Relaxed structures from a DFT study of Mn substituting for Si at the coincidence interface of Si-terminated CoSi2(111) with N-terminated wurtzite AlN(000-1)

They can include metastable forms and reference structures, such as a clean host or a free molecule. Learned potentials proposed many of the starting structures, and made any amorphous part.

A periodic cell (Al52Co36N52Si72), relaxed in r2SCAN with the first 53 atoms held:
212
Lattice="11.2757 0 0 -5.6379 9.765 0 -1.1469 0.1713 22.6088" pbc="T T T"
Co 1.336 0.037 0.411
Co 5.09 0.062 0.425
Co 3.143 3.246 0.444
Co -0.554 3.274 0.433
Co -2.417 6.636 0.377
Co 5.113 6.554 0.401
Co 3.284 9.759 0.373
Co 6.971 3.286 0.582
Si -0.534 5.492 1.172
Si 3.195 5.456 1.185
Si 1.358 8.713 1.197
Si 5.07 2.213 1.343
Si 8.859 2.172 1.307
Si 6.989 5.485 1.274
Si 5.119 8.709 1.316
Si -2.42 8.757 1.317
Si 1.305 2.182 1.351
N 0.176 6.709 19.482
N 4.488 2.232 19.63
N 7.559 2.936 19.614
N -0.649 3.712 19.625
N 2.351 4.533 19.625
N 5.415 5.24 19.62
N -2.798 5.924 19.609
N 3.19 7.514 19.621
N -2.012 8.928 19.637
N 0.988 9.7 19.614
N 9.715 0.719 19.677
N 1.488 1.466 19.693
N -5.023 8.213 19.681
Al 6.229 1.706 20.177
Al 4.09 4 20.186
Al 7.144 4.7 20.184
Al -1.04 5.482 20.207
Al 1.856 6.281 20.202
Al -0.272 8.388 20.196
Al 3.259 0.918 20.273
Al -1.973 2.517 20.271
Al 1.117 3.248 20.291
Al 4.889 6.96 20.266
Al -3.301 7.631 20.295
Al 2.716 9.279 20.291
Al 0.179 0.21 20.4
Si 0.177 4.501 22.486
Si -5.459 7.832 22.547
Si 2.111 7.807 22.468
Si -1.71 7.852 22.473
Si -1.66 1.294 22.553
Si 2.057 1.276 22.568
Si 5.848 1.311 22.583
Si 3.943 4.515 22.59
Si -3.594 4.557 22.588
Co 0.189 6.721 22.59
Si 1.325 6.555 2.714
Si 1.312 0.038 2.785
Si 8.845 0.029 2.751
Si 5.058 0.055 2.778
Si -0.565 3.265 2.771
Si 3.176 3.266 2.801
Si -2.468 6.579 2.75
Si 5.072 6.565 2.755
Si 6.931 3.277 2.851
Co -0.557 5.481 3.408
Co 3.183 5.473 3.457
Co 6.917 5.48 3.543
Co 1.312 8.71 3.455
Co 1.292 2.173 3.627
Co 5.037 2.188 3.636
Co 8.838 2.172 3.569
Co -2.458 8.743 3.576
Co 5.067 8.737 3.587
Si -2.444 4.385 4.187
Si 1.295 4.386 4.249
Si 6.942 1.096 4.342
Si 5.033 4.377 4.349
Si -4.339 7.65 4.341
Si -0.57 7.64 4.251
Si 3.18 7.637 4.311
Si -0.588 1.112 4.432
Si 3.156 1.115 4.475
Si -0.609 5.489 5.689
Si 8.781 2.153 5.834
Si 3.142 5.475 5.753
Si 6.86 5.496 5.806
Si 1.293 8.7 5.765
Si 1.261 2.139 5.921
Si 5.022 2.162 5.915
Si -2.499 8.751 5.866
Si 5.026 8.779 5.889
Co -2.515 4.402 6.442
Co 1.244 4.423 6.521
Co -0.585 7.626 6.535
Co 3.134 7.631 6.607
Co 6.963 1.063 6.71
Co 4.987 4.36 6.699
Co -4.382 7.697 6.667
Co -0.647 1.125 6.912
Co 3.108 1.076 6.912
Si -0.66 3.361 7.082
Si -2.479 6.539 7.116
Si 3.057 3.292 7.238
Si 6.923 3.305 7.171
Si 5.008 6.559 7.196
Si 1.234 6.569 7.326
Si -0.586 9.755 7.271
Si 3.14 9.664 7.532
Si -4.407 9.76 7.725
Si -2.574 4.145 8.741
Si 0.915 4.387 8.712
Si -0.738 7.399 8.821
Si 6.911 0.694 8.95
Si 3.139 7.369 8.87
Si -4.553 7.462 8.92
Si -0.815 0.791 9.178
Co -0.685 3.051 9.287
Si 3.106 4.851 9.284
Co 5.039 5.879 9.329
Co -2.636 6.306 9.336
Co 3.521 2.548 9.355
Co 6.837 3.003 9.416
Co -0.975 9.616 9.467
Co 1.26 6.339 9.785
Co 2.972 9.306 10.105
Co -4.823 9.527 10.243
Si 8.789 2.131 10.323
Si 1.246 2.446 10.308
Si 7.017 5.058 10.31
Si -0.866 5.294 10.267
Si -2.87 8.176 10.45
Si 5.483 1.651 10.5
Si 4.795 3.928 10.518
Si 4.914 7.779 10.502
Si 0.643 8.475 10.459
Si 2.95 0.776 10.556
N 9.176 2.397 12.105
N 1.156 3.082 12.063
N -1.005 5.385 12.093
N 2 6.181 12.125
N 6.12 1.672 12.229
N 7.149 4.847 12.155
N 5.006 7.146 12.21
N -3.078 7.793 12.234
N -0.023 8.444 12.193
N 2.826 9.243 12.217
N 0.263 0.216 12.278
N 4.263 4.009 12.253
N 3.248 0.952 12.354
Al -0.642 3.594 12.605
Al 2.413 4.461 12.637
Al 9.783 0.654 12.723
Al 7.477 3.003 12.692
Al -2.727 5.992 12.689
Al 0.322 6.646 12.704
Al 3.2 7.495 12.729
Al 5.437 5.381 12.798
Al -4.884 8.304 12.807
Al -1.776 8.995 12.835
Al 1.166 9.758 12.832
Al 1.508 1.407 12.885
Al 4.485 2.246 12.931
N -0.641 3.669 14.542
N 7.558 2.98 14.607
N 2.391 4.44 14.583
N -2.79 5.964 14.6
N 0.221 6.698 14.618
N 9.77 0.712 14.65
N 1.526 1.459 14.745
N 5.426 5.27 14.675
N 3.257 7.479 14.65
N -4.939 8.225 14.697
N -1.897 8.977 14.703
N 1.096 9.749 14.703
N 4.536 2.233 14.769
Al -1.959 2.456 15.203
Al 1.085 3.217 15.24
Al 7.166 4.737 15.227
Al -1.07 5.427 15.176
Al 1.969 6.203 15.185
Al 2.837 9.232 15.249
Al 0.213 0.209 15.281
Al 3.25 0.949 15.318
Al 6.288 1.728 15.284
Al 4.11 4.009 15.265
Al 4.992 7.015 15.267
Al -3.215 7.709 15.257
Al -0.181 8.454 15.254
N -1.96 2.463 17.117
N 1.08 3.221 17.142
N 7.15 4.716 17.127
N -1.092 5.433 17.071
N 1.953 6.222 17.084
N -0.232 8.465 17.126
N 2.806 9.24 17.147
N 0.201 0.21 17.181
N 3.231 0.947 17.197
N 6.27 1.718 17.168
N 4.103 3.993 17.158
N 4.974 6.995 17.16
N -3.261 7.702 17.151
Al 0.205 6.7 17.628
Al 4.521 2.225 17.735
Al 7.587 2.959 17.722
Al -0.656 3.706 17.722
Al 2.36 4.494 17.729
Al 5.417 5.243 17.724
Al -2.805 5.952 17.713
Al 3.227 7.489 17.721
Al -1.969 8.949 17.744
Al 1.059 9.712 17.723
Al 9.743 0.713 17.767
Al 1.493 1.463 17.78
Al -4.995 8.228 17.775

A periodic cell (Al52Co36MnN52Si71, net moment 3.4 μB), relaxed in r2SCAN with the first 53 atoms held:
212
Lattice="11.2757 0 0 -5.6379 9.765 0 -1.1469 0.1713 22.6088" pbc="T T T"
Co 1.336 0.037 0.411
Co 5.09 0.062 0.425
Co 3.143 3.246 0.444
Co -0.554 3.274 0.433
Co -2.417 6.636 0.377
Co 5.113 6.554 0.401
Co 3.284 9.759 0.373
Co 6.971 3.286 0.582
Si -0.534 5.492 1.172
Si 3.195 5.456 1.185
Si 1.358 8.713 1.197
Si 5.07 2.213 1.343
Si 8.859 2.172 1.307
Si 6.989 5.485 1.274
Si 5.119 8.709 1.316
Si -2.42 8.757 1.317
Si 1.305 2.182 1.351
N 0.176 6.709 19.482
N 4.488 2.232 19.63
N 7.559 2.936 19.614
N -0.649 3.712 19.625
N 2.351 4.533 19.625
N 5.415 5.24 19.62
N -2.798 5.924 19.609
N 3.19 7.514 19.621
N -2.012 8.928 19.637
N 0.988 9.7 19.614
N 9.715 0.719 19.677
N 1.488 1.466 19.693
N -5.023 8.213 19.681
Al 6.229 1.706 20.177
Al 4.09 4 20.186
Al 7.144 4.7 20.184
Al -1.04 5.482 20.207
Al 1.856 6.281 20.202
Al -0.272 8.388 20.196
Al 3.259 0.918 20.273
Al -1.973 2.517 20.271
Al 1.117 3.248 20.291
Al 4.889 6.96 20.266
Al -3.301 7.631 20.295
Al 2.716 9.279 20.291
Al 0.179 0.21 20.4
Si 0.177 4.501 22.486
Si -5.459 7.832 22.547
Si 2.111 7.807 22.468
Si -1.71 7.852 22.473
Si -1.66 1.294 22.553
Si 2.057 1.276 22.568
Si 5.848 1.311 22.583
Si 3.943 4.515 22.59
Si -3.594 4.557 22.588
Co 0.189 6.721 22.59
Si 1.356 6.519 2.717
Si -0.523 3.226 2.782
Si 3.211 3.219 2.803
Si -2.395 6.528 2.753
Si 5.107 6.51 2.759
Si -4.288 9.758 2.795
Si -0.535 9.768 2.773
Si 3.25 9.753 2.755
Si 6.994 3.226 2.85
Co -0.485 5.42 3.461
Co 3.195 5.415 3.468
Co 6.998 5.43 3.514
Co 1.356 8.67 3.467
Co 1.341 2.131 3.628
Co 5.093 2.13 3.619
Co 8.896 2.122 3.579
Co -2.404 8.684 3.585
Co 5.109 8.667 3.588
Si -2.377 4.33 4.236
Si 5.096 4.345 4.258
Si -4.284 7.583 4.331
Si -0.51 7.579 4.299
Si 3.218 7.574 4.323
Si -0.526 1.035 4.435
Si 7.009 1.046 4.359
Si 1.356 4.302 4.364
Si 3.219 1.048 4.455
Si -0.446 5.365 5.784
Si 3.19 5.384 5.777
Si 7.025 5.395 5.758
Si 1.38 8.644 5.781
Si 1.346 2.072 5.881
Si 5.122 2.073 5.875
Si 8.934 2.058 5.852
Si -2.383 8.646 5.872
Si 5.096 8.649 5.879
Co -2.344 4.285 6.511
Co 5.119 4.342 6.544
Co -0.441 7.519 6.597
Co 3.18 7.518 6.628
Co 7.073 1.02 6.747
Co -4.251 7.527 6.656
Co 1.39 4.236 6.771
Co -0.515 0.995 6.867
Co 3.209 0.989 6.882
Si 7.044 3.248 7.078
Si -2.341 6.435 7.138
Si 3.308 3.216 7.245
Si 5.088 6.481 7.151
Si -0.551 3.226 7.331
Si -0.481 9.675 7.284
Si 1.331 6.397 7.537
Si -4.317 9.515 7.608
Si 3.223 9.57 7.556
Mn 1.389 1.908 8.513
Si 5.33 3.78 8.743
Si -2.302 4.171 8.824
Si 3.206 7.228 8.885
Si -0.662 7.407 8.877
Si 6.95 0.561 8.988
Si -4.531 7.396 8.963
Si 1.537 4.324 9.149
Si -0.846 0.79 9.195
Co 3.611 2.48 9.332
Co 7.234 2.787 9.253
Co 5.071 5.912 9.295
Co -2.568 6.309 9.346
Co -0.998 9.673 9.447
Co -0.385 3.192 9.587
Co 1.346 6.491 10.072
Co 2.841 9.072 10.147
Co -4.793 9.475 10.065
Si 7.021 4.936 10.199
Si 5.546 1.853 10.361
Si 9.008 2.256 10.404
Si 3.689 4.452 10.38
Si -0.731 5.365 10.365
Si -2.865 8.213 10.441
Si 2.822 0.833 10.507
Si 4.894 7.822 10.493
Si 0.552 8.557 10.554
N 6.027 1.838 12.137
N 3.947 4.19 12.146
N 7.05 4.858 12.051
N -1.097 5.502 12.148
N 0.204 0.28 12.19
N 9.156 2.472 12.169
N 1.872 6.321 12.193
N 4.944 7.215 12.196
N -3.143 7.855 12.215
N -0.133 8.583 12.242
N 2.744 9.336 12.235
N 3.109 1.046 12.282
N 0.978 3.279 12.318
Al 9.747 0.712 12.732
Al 7.418 3.066 12.67
Al -0.718 3.717 12.736
Al 5.314 5.413 12.678
Al -2.837 6.051 12.665
Al 3.13 7.588 12.742
Al 6.718 0.133 12.824
Al 1.367 1.572 12.803
Al 4.331 2.389 12.777
Al 2.177 4.58 12.771
Al 0.202 6.781 12.777
Al -4.943 8.387 12.781
Al -1.894 9.113 12.83
N 7.487 3.037 14.587
N -0.764 3.762 14.648
N 5.354 5.308 14.592
N -2.881 6.028 14.582
N 9.718 0.773 14.653
N 1.448 1.514 14.718
N 4.451 2.321 14.661
N 2.311 4.547 14.68
N 0.141 6.785 14.671
N 3.196 7.55 14.66
N -5.004 8.287 14.674
N -1.975 9.057 14.694
N 1.028 9.84 14.694
Al -2.038 2.51 15.224
Al 1.003 3.274 15.216
Al 4.04 4.073 15.247
Al 7.087 4.792 15.2
Al -1.161 5.508 15.211
Al 1.901 6.293 15.228
Al 4.938 7.056 15.23
Al -3.285 7.775 15.242
Al 2.777 9.302 15.243
Al 0.165 0.268 15.275
Al 3.172 1.037 15.276
Al 6.194 1.812 15.252
Al -0.255 8.546 15.253
N 6.219 1.763 17.148
N -2.01 2.491 17.134
N 1.037 3.253 17.143
N 4.072 4.025 17.149
N 7.109 4.752 17.112
N -1.14 5.485 17.098
N 1.914 6.274 17.115
N 4.942 7.02 17.14
N -3.299 7.741 17.143
N -0.274 8.517 17.128
N 2.766 9.279 17.145
N 0.164 0.241 17.181
N 3.195 0.995 17.174
Al 0.165 6.747 17.63
Al 4.483 2.26 17.731
Al 7.543 2.992 17.715
Al -0.692 3.74 17.712
Al 2.323 4.524 17.713
Al 5.383 5.271 17.718
Al -2.848 5.988 17.712
Al 3.2 7.525 17.716
Al -2.008 8.993 17.732
Al 1.023 9.755 17.714
Al 9.71 0.743 17.764
Al 1.459 1.499 17.768
Al -5.03 8.257 17.765

A periodic cell (Al52Co36MnN52Si71, net moment 3.2 μB), relaxed in r2SCAN with the first 53 atoms held:
212
Lattice="11.2757 0 0 -5.6379 9.765 0 -1.1469 0.1713 22.6088" pbc="T T T"
Co 1.336 0.037 0.411
Co 5.09 0.062 0.425
Co 3.143 3.246 0.444
Co -0.554 3.274 0.433
Co -2.417 6.636 0.377
Co 5.113 6.554 0.401
Co 3.284 9.759 0.373
Co 6.971 3.286 0.582
Si -0.534 5.492 1.172
Si 3.195 5.456 1.185
Si 1.358 8.713 1.197
Si 5.07 2.213 1.343
Si 8.859 2.172 1.307
Si 6.989 5.485 1.274
Si 5.119 8.709 1.316
Si -2.42 8.757 1.317
Si 1.305 2.182 1.351
N 0.176 6.709 19.482
N 4.488 2.232 19.63
N 7.559 2.936 19.614
N -0.649 3.712 19.625
N 2.351 4.533 19.625
N 5.415 5.24 19.62
N -2.798 5.924 19.609
N 3.19 7.514 19.621
N -2.012 8.928 19.637
N 0.988 9.7 19.614
N 9.715 0.719 19.677
N 1.488 1.466 19.693
N -5.023 8.213 19.681
Al 6.229 1.706 20.177
Al 4.09 4 20.186
Al 7.144 4.7 20.184
Al -1.04 5.482 20.207
Al 1.856 6.281 20.202
Al -0.272 8.388 20.196
Al 3.259 0.918 20.273
Al -1.973 2.517 20.271
Al 1.117 3.248 20.291
Al 4.889 6.96 20.266
Al -3.301 7.631 20.295
Al 2.716 9.279 20.291
Al 0.179 0.21 20.4
Si 0.177 4.501 22.486
Si -5.459 7.832 22.547
Si 2.111 7.807 22.468
Si -1.71 7.852 22.473
Si -1.66 1.294 22.553
Si 2.057 1.276 22.568
Si 5.848 1.311 22.583
Si 3.943 4.515 22.59
Si -3.594 4.557 22.588
Co 0.189 6.721 22.59
Si -2.42 6.587 2.746
Si 1.351 6.574 2.72
Si 1.34 0.041 2.791
Si 8.866 0.032 2.757
Si 5.093 0.059 2.775
Si -0.532 3.286 2.775
Si 3.204 3.273 2.803
Si 6.975 3.292 2.848
Si 5.101 6.578 2.758
Co -0.509 5.502 3.444
Co 3.203 5.485 3.447
Co 6.974 5.508 3.531
Co 1.33 8.725 3.498
Co 1.323 2.185 3.63
Co 5.089 2.194 3.63
Co 8.876 2.18 3.564
Co -2.412 8.74 3.571
Co 5.093 8.744 3.602
Si -2.397 4.4 4.19
Si 1.345 4.391 4.294
Si 5.082 4.411 4.284
Si 3.203 7.641 4.329
Si -0.534 7.653 4.338
Si -0.552 1.125 4.435
Si 3.203 1.123 4.44
Si 6.997 1.111 4.382
Si -4.304 7.673 4.361
Si -0.497 5.523 5.745
Si 3.204 5.491 5.743
Si 8.883 2.204 5.821
Si 6.961 5.557 5.786
Si -2.403 8.731 5.81
Si 1.342 8.73 5.829
Si 1.327 2.177 5.917
Si 5.097 2.197 5.882
Si 5.073 8.79 5.905
Co -2.408 4.438 6.434
Co 1.363 4.425 6.599
Co 5.086 4.45 6.603
Co 3.17 7.628 6.632
Co -0.554 7.647 6.715
Co -4.278 7.744 6.712
Co 3.191 1.071 6.834
Co 7.086 1.138 6.812
Co -0.62 1.168 6.959
Si -0.552 3.424 7.138
Si 7.02 3.379 7.089
Si 3.21 3.294 7.245
Si 5.097 6.621 7.187
Si 5.169 0.08 7.293
Si -2.448 6.475 7.268
Si 1.333 6.504 7.47
Si 1.208 0.102 7.585
Si 3.232 9.629 7.611
Mn -2.572 8.72 8.457
Si 5.221 3.774 8.783
Si -2.381 4.261 8.752
Si 1.468 4.223 8.883
Si 3.227 7.284 8.891
Si -0.513 7.309 8.992
Si 7.068 0.625 9.079
Si -4.49 7.371 9.057
Si -0.669 0.773 9.237
Co 7.194 2.853 9.233
Co -0.514 3.081 9.307
Co 5.062 5.911 9.276
Co 3.411 2.589 9.382
Co -2.506 6.372 9.516
Co -0.687 9.623 9.477
Co 1.521 6.229 10.099
Co 3.095 9.216 10.135
Si 7.01 4.941 10.224
Si 8.97 2.124 10.344
Si -0.676 5.196 10.312
Co -4.714 9.465 10.297
Si 5.522 1.865 10.355
Si 1.263 2.334 10.402
Si 3.563 4.582 10.371
Si 3.045 0.694 10.489
Si 4.936 7.759 10.544
Si 0.837 8.416 10.551
N 6.06 1.786 12.134
N 9.18 2.368 12.126
N 1.1 3.011 12.136
N 3.964 4.11 12.132
N 7.056 4.771 12.061
N -1.041 5.348 12.106
N 1.896 6.187 12.206
N 4.929 7.118 12.227
N -0.065 8.456 12.174
N 2.746 9.243 12.233
N 0.235 0.141 12.291
N 3.229 0.877 12.293
N -3.216 7.694 12.322
Al 9.759 0.613 12.738
Al 7.45 2.993 12.659
Al -0.68 3.559 12.66
Al 5.326 5.319 12.69
Al -2.828 5.961 12.666
Al -1.902 8.883 12.746
Al 4.378 2.293 12.784
Al 2.239 4.455 12.772
Al 0.215 6.668 12.752
Al 3.14 7.492 12.764
Al -4.909 8.218 12.846
Al 1.064 9.826 12.81
Al 1.492 1.319 12.895
N 7.522 2.961 14.581
N -0.679 3.647 14.576
N 5.365 5.229 14.606
N -2.839 5.898 14.602
N 0.158 6.696 14.647
N 9.733 0.693 14.656
N 4.476 2.248 14.667
N 2.306 4.437 14.66
N 3.196 7.467 14.671
N -5.009 8.196 14.736
N -1.94 8.963 14.667
N 1.041 9.765 14.68
N 1.493 1.424 14.75
Al 6.223 1.742 15.246
Al -2.006 2.437 15.207
Al 4.058 3.993 15.248
Al 7.107 4.711 15.206
Al -1.125 5.404 15.192
Al 1.904 6.208 15.222
Al -3.253 7.679 15.2
Al -0.24 8.466 15.238
Al 2.784 9.231 15.244
Al 0.175 0.177 15.293
Al 3.231 0.931 15.28
Al 1.035 3.174 15.27
Al 4.941 6.976 15.254
N 6.234 1.72 17.143
N -1.991 2.453 17.121
N 4.076 3.98 17.147
N 7.115 4.704 17.117
N -1.117 5.423 17.084
N 1.922 6.219 17.107
N -3.281 7.69 17.13
N -0.257 8.466 17.119
N 2.775 9.237 17.145
N 0.176 0.199 17.192
N 3.216 0.942 17.176
N 1.052 3.201 17.162
N 4.942 6.971 17.155
Al 0.174 6.701 17.628
Al 4.496 2.217 17.732
Al 7.557 2.953 17.714
Al -0.682 3.696 17.725
Al 2.336 4.484 17.725
Al 5.391 5.229 17.723
Al -2.834 5.945 17.701
Al 3.204 7.485 17.719
Al -1.995 8.94 17.728
Al 1.031 9.713 17.714
Al 9.72 0.705 17.765
Al 1.477 1.446 17.777
Al -5.014 8.209 17.757

A periodic cell (Al52Co36MnN52Si71, net moment 2.6 μB), relaxed in r2SCAN with the first 53 atoms held:
212
Lattice="11.2757 0 0 -5.6379 9.765 0 -1.1469 0.1713 22.6088" pbc="T T T"
Co 1.336 0.037 0.411
Co 5.09 0.062 0.425
Co 3.143 3.246 0.444
Co -0.554 3.274 0.433
Co -2.417 6.636 0.377
Co 5.113 6.554 0.401
Co 3.284 9.759 0.373
Co 6.971 3.286 0.582
Si -0.534 5.492 1.172
Si 3.195 5.456 1.185
Si 1.358 8.713 1.197
Si 5.07 2.213 1.343
Si 8.859 2.172 1.307
Si 6.989 5.485 1.274
Si 5.119 8.709 1.316
Si -2.42 8.757 1.317
Si 1.305 2.182 1.351
N 0.176 6.709 19.482
N 4.488 2.232 19.63
N 7.559 2.936 19.614
N -0.649 3.712 19.625
N 2.351 4.533 19.625
N 5.415 5.24 19.62
N -2.798 5.924 19.609
N 3.19 7.514 19.621
N -2.012 8.928 19.637
N 0.988 9.7 19.614
N 9.715 0.719 19.677
N 1.488 1.466 19.693
N -5.023 8.213 19.681
Al 6.229 1.706 20.177
Al 4.09 4 20.186
Al 7.144 4.7 20.184
Al -1.04 5.482 20.207
Al 1.856 6.281 20.202
Al -0.272 8.388 20.196
Al 3.259 0.918 20.273
Al -1.973 2.517 20.271
Al 1.117 3.248 20.291
Al 4.889 6.96 20.266
Al -3.301 7.631 20.295
Al 2.716 9.279 20.291
Al 0.179 0.21 20.4
Si 0.177 4.501 22.486
Si -5.459 7.832 22.547
Si 2.111 7.807 22.468
Si -1.71 7.852 22.473
Si -1.66 1.294 22.553
Si 2.057 1.276 22.568
Si 5.848 1.311 22.583
Si 3.943 4.515 22.59
Si -3.594 4.557 22.588
Co 0.189 6.721 22.59
Si 8.869 0.034 2.75
Si -2.419 6.582 2.744
Si 1.35 6.568 2.727
Si 1.342 0.041 2.791
Si 5.092 0.058 2.777
Si -0.532 3.277 2.775
Si 3.208 3.267 2.804
Si 6.983 3.289 2.84
Si 5.101 6.572 2.756
Co -0.512 5.489 3.438
Co 3.205 5.477 3.446
Co 6.973 5.496 3.521
Co 1.339 8.727 3.482
Co 1.326 2.18 3.627
Co 5.105 2.2 3.615
Co 8.878 2.177 3.571
Co -2.414 8.736 3.577
Co 5.089 8.745 3.588
Si -2.402 4.394 4.195
Si 1.344 4.38 4.301
Si 5.086 4.405 4.294
Si 3.209 7.639 4.322
Si -4.303 7.666 4.324
Si -0.533 7.653 4.316
Si -0.543 1.123 4.438
Si 3.219 1.127 4.421
Si 7.001 1.11 4.38
Si -0.497 5.506 5.734
Si 3.2 5.48 5.739
Si 8.889 2.194 5.83
Si 6.957 5.556 5.773
Si 1.355 8.733 5.803
Si 1.336 2.134 5.931
Si 5.13 2.206 5.864
Si -2.412 8.758 5.877
Si 5.062 8.802 5.897
Co -2.422 4.449 6.44
Co 1.365 4.423 6.605
Co 5.092 4.452 6.621
Co -0.481 7.624 6.647
Co 3.156 7.611 6.618
Co -4.318 7.736 6.64
Co 3.283 1.132 6.743
Co 7.087 1.117 6.811
Co -0.603 1.155 6.932
Si -0.551 3.411 7.121
Si 7.016 3.357 7.097
Si 5.07 6.616 7.142
Si 3.204 3.297 7.245
Si -2.435 6.575 7.155
Si -0.488 9.798 7.265
Si 1.326 6.493 7.485
Si 3.219 9.615 7.582
Mn 1.467 0.111 7.89
Si -2.427 4.12 8.736
Si 5.185 3.717 8.772
Si 1.433 4.218 8.892
Si 3.214 7.249 8.874
Si -0.664 7.276 8.9
Si -4.519 7.446 8.909
Si 6.944 0.532 9.033
Si -0.74 0.749 9.2
Co 7.124 2.744 9.236
Co 5.082 5.887 9.244
Co -0.529 3.057 9.288
Co 3.357 2.517 9.386
Co -2.597 6.242 9.367
Co -0.991 9.534 9.436
Co 1.448 6.279 10.058
Co 2.976 9.138 10.146
Si 6.985 4.876 10.196
Si 5.425 1.775 10.329
Si 8.946 2.105 10.331
Si 3.561 4.551 10.344
Si -0.745 5.199 10.274
Si 1.196 2.32 10.424
Co -4.857 9.474 10.396
Si 4.943 7.694 10.538
Si -2.913 8.114 10.492
Si 0.629 8.418 10.512
Si 2.941 0.713 10.591
N 6.028 1.746 12.117
N 9.168 2.363 12.119
N 3.955 4.107 12.123
N 7.051 4.767 12.055
N -1.045 5.343 12.096
N 1.074 3.025 12.154
N 1.894 6.188 12.2
N 4.939 7.099 12.241
N -0.087 8.457 12.21
N 2.762 9.239 12.242
N -3.119 7.74 12.267
N 0.22 0.163 12.352
N 3.197 0.913 12.377
Al 7.429 2.97 12.634
Al -2.804 5.921 12.64
Al -0.698 3.562 12.66
Al 5.319 5.304 12.689
Al 0.219 6.66 12.747
Al 9.742 0.621 12.757
Al 4.376 2.311 12.798
Al 2.23 4.461 12.767
Al 3.135 7.489 12.757
Al -4.936 8.241 12.835
Al 1.087 9.809 12.8
Al 1.463 1.357 12.941
Al -1.832 8.974 12.861
N 7.515 2.961 14.566
N -0.695 3.656 14.579
N 5.361 5.225 14.604
N -2.85 5.929 14.57
N 0.154 6.699 14.647
N 9.727 0.697 14.672
N 4.477 2.253 14.68
N 2.302 4.439 14.659
N 3.199 7.468 14.669
N -4.985 8.189 14.718
N -1.948 8.963 14.72
N 1.037 9.763 14.679
N 1.48 1.438 14.787
Al 6.223 1.742 15.248
Al -2.015 2.44 15.21
Al 7.103 4.712 15.192
Al -1.132 5.414 15.187
Al 1.905 6.209 15.219
Al 4.943 6.973 15.246
Al 2.781 9.23 15.247
Al 0.17 0.177 15.298
Al 3.222 0.953 15.304
Al 1.023 3.191 15.282
Al 4.053 3.997 15.256
Al -3.257 7.68 15.255
Al -0.227 8.463 15.259
N 6.234 1.721 17.144
N -1.994 2.456 17.122
N 7.117 4.707 17.106
N -1.125 5.429 17.078
N 1.92 6.221 17.105
N 4.944 6.974 17.148
N -0.256 8.467 17.13
N 2.772 9.236 17.145
N 0.173 0.195 17.193
N 3.214 0.947 17.189
N 1.046 3.209 17.169
N 4.075 3.984 17.151
N -3.284 7.69 17.151
Al 0.174 6.7 17.632
Al 4.497 2.222 17.737
Al 7.555 2.955 17.716
Al -0.687 3.7 17.729
Al 2.334 4.488 17.73
Al 5.391 5.232 17.722
Al -2.836 5.942 17.712
Al 3.204 7.485 17.719
Al -1.993 8.946 17.739
Al 1.033 9.716 17.72
Al 9.717 0.706 17.767
Al 1.472 1.45 17.781
Al -5.021 8.211 17.77
